| Compound | Theory | C-N bond length of the adsorbed species [angstrom] |
|---|---|---|
| CH3C(CH2)N/NiAl(110) with mixed Al/Ni termination | rev-vdW-DF2 | 1.34 |